## monoclinic Ba₈Ag₂P [C2/m, no. 12]
r²SCAN results
nearest neighbours (Ba–P): 3.15 Å
nearest neighbours (Ba–Ag): 3.42 Å

## RbMnGaF6 [P312]
r2SCAN+U shifted to the HSE06 gap results
onset of direct absorption at 1 per μm: 7.21 eV
calculated onset above band gap: 2.13 eV
onset of direct absorption at 10 per μm: 8.87 eV
direct absorption at 589 nm: 0.00 per μm
efficiency of an ideal solar cell 0.5 μm thick by direct absorption: 0.0 %

## Li2PuCl6 [P42/mnm]
r2SCAN+U results
field gradient Vzz (Li): 0.025 ×10²¹ V/m²
field gradient's asymmetry (Li): 0.75
quadrupole coupling size (Li): 0.025 MHz
highest NQR line (Li): 0.013 MHz

## tetragonal WCrSi₂ [P4mm, no. 99]
r²SCAN results
permittivity at 633 nm (ε1): 7.8
permittivity at 633 nm (ε2): 28

## SmOsSi3 [I4mm]
r²SCAN results
shear modulus: 66.7 GPa
Young's modulus: 171 GPa
Poisson ratio: 0.28
density: 8.03 g/cm³
hydrostatic bulk modulus: 132 GPa
universal anisotropy index: 0.01

## Y2RuGa [P4/mmm]
r²SCAN results
mean Bader charge (Y): 1.52 e
mean Bader charge (Ru): -1.80 e
mean Bader charge (Ga): -1.25 e

## monoclinic CoSn₃ [P2₁/m, no. 11]
r²SCAN results
mean Bader basin volume (Co): 14.3 Å³
mean Bader basin volume (Sn): 24.6 Å³

## monoclinic PdAg₆Au₅ [C2/m, no. 12]
r²SCAN results
interband ε2 (3 eV): 5.8
interband ε2 (5 eV): 4.6